scheelite-type LaAsO₄, magnesium replacing lanthanum | r2SCAN with HSE06 band edges | emission linewidth at room temperature for electron capture by the 0 charge state 0.72 eV
(110)-oriented Ag₂HgGeSe₄ surface (I4̄2m), half a layer of Ag termination above Se | r2SCAN+rVV10 | Δz of surface Ag (positive away from the slab center) -0.99 Å